Computed values

Crystal	Space group	Case	Theory	Remark	¹⁸³W anisotropic HFCC (A∥ − A_iso)/2 [MHz]
zinc-blende SiGe	F-43m, no. 216	point defect W_i, an ordered alloy, charge +1, spin 1/2, about C3v symmetry, nucleus: W with 4 Si at 2.44 to 2.52 Å and 6 Ge at 2.79 to 2.87 Å, part of the defect and with the most spin	r²SCAN on HSE06 geometries	transition-metal guests' couplings missed their lab check; sensitive to the k-mesh; rough, as it's sensitive to the k-mesh; the orbital term is left out, and may be large; the isotropic part lacks core polarization; in a test radical the isotropic part was over 25% off the all-electron value	4.73